Calculations on tetragonal Pd<sub>5</sub>TlGe [P4/mmm] with r²SCAN yield an energy of formation of -0.37 eV/atom.

Calculations on cubic Al<sub>4</sub>Ge<sub>3</sub> [Fd-3m] with r²SCAN yield an energy of formation of 0.12 eV/atom.

Calculations on trigonal BaSb<sub>2</sub>O<sub>6</sub> [P-31m] with r²SCAN yield a net moment of 0.00 μB/atom.

Calculations on tetragonal LaMn<sub>2</sub>Ge<sub>2</sub>H [I4mm] with r²SCAN yield a volume of 16.8 Å³/atom.

With r²SCAN, we obtain for Nb2Se3 [P6322] a bulk modulus of 86 GPa.

With r2SCAN+DMFT at 600 K, paramagnetic, we obtain for cubic Cu<sub>6</sub>SnO<sub>8</sub> [Fm-3m] a largest instantaneous local moment along one axis by DMFT of 0.91 μB and a paramagnet's largest lasting local moment along one axis by DMFT of 0.79 μB.

Calculations on tetragonal Y<sub>2</sub>Cu<sub>3</sub>As<sub>4</sub> [P4/nmm] with r2SCAN+rVV10 yield a net moment of 0.00 μB/atom.

With r2SCAN+rVV10, we obtain for BiGaO2(CO3) [Pnma] an energy of formation of -1.69 eV/atom.

With r2SCAN+rVV10, we obtain for MgPdBi2 [Pmn21] a density of 9.04 g/cm³, an energy above competing phases of 24 meV/atom, a cohesive energy of 3.18 eV/atom and a states at Fermi level of 0.36 per eV per atom.

Calculations on monoclinic Ni<sub>2</sub>P<sub>2</sub>O<sub>6</sub>·10H<sub>2</sub>O [Cm] with r2SCAN+rVV10 yield a bulk modulus of 41 GPa.

Calculations on a (100) slab of cubic Ba<sub>2</sub>SrWO<sub>6</sub> [Fm-3m] with r²SCAN yield a surface energy of 0.92 J/m2.

Calculations on FeAl2 [Fddd] with r²SCAN yield a lead of the best altermagnetic order over the best other of -35.1 meV per magnetic atom.

With r²SCAN, we obtain for monoclinic TlGeSe<sub>3</sub> [Cc] a density of 5.39 g/cm³, an energy above competing phases of 45 meV/atom and a cohesive energy of 3.05 eV/atom.

With r²SCAN, we obtain for a (111)-oriented surface of caesium silver indium chloride double perovskite a surface energy of 0.22 J/m2.

Calculations on orthorhombic MoFeSi [Pnma] with r²SCAN yield a bulk modulus of 207 GPa.

Calculations on BaPbO3 [Imma] with HSE06 with spin-orbit coupling yield a band gap by HSE06 with spin-orbit coupling of 0.48 eV and an inversion energy by HSE06 (negative if inverted) of 1.22 eV.